formula; symmetry; system; functional; remark; result
Br-covered Al(111) at a coverage of 3.6 Br atoms/nm², starting from the clean surface; -; reaction Br(g) → Br(surface), 0.83 nm² cell; rev-vdW-DF2//r²SCAN+rVV10; r2SCAN+rVV10 missed its lab check; mean energy of reaction for building up this coverage from zero -2.99 eV
AlH3I* → AlH2I* + H* on Cu(111); -; -; r²SCAN+rVV10//rev-vdW-DF2; "the same calculation in rev-vdW-DF2 missed its lab check; a bond is so stretched that an adsorbate may be little more than its pieces; the path may not begin at the reactant's pose; the saddle is mainly another motion than the bond's breaking"; energy barrier for the surface reaction from the adsorbed initial state 0.04 eV
orthorhombic TiSi2; Fddd; Fe_i diffusion, axes a < b < c; r²SCAN; -; "net Bader charge of the Fe atom in the transition state -0.35 e; transition-state iron magnetic moment 2.11 Bohr magnetons; relaxation volume ΔV_rel at the transition state 17.2 Å3; minimum Fe-Si distance at the transition state 2.20 Å; minimum Fe-Ti distance at the transition state 2.47 Å"
pristine Cu2O(111); -; "Cl atom (in Cl3Hf; bonded to Hf, and to Cu of the surface; one of 2 alike) of the adsorbed product of the step HfCl4 → HfCl3* + Cl*, coverage 0.81 per nm²"; r²SCAN ΔSCF on r²SCAN+rVV10 geometries; "not checked against measurements; another termination may be more stable; the surface is metastable, as it has a lower form; the product may have lower forms; less sure, as electrons probably drifted into a level that the hole pulls down"; "chemical shift ΔE_b of the chlorine 2p3/2 binding energy relative to chlorine bonded to hafnium in HfCl4 vapour -1.97 eV; Cl 2p3/2 BE shift due to final-state effects, referenced to Cl bound to Hf in HfCl4 vapor -1.85 eV"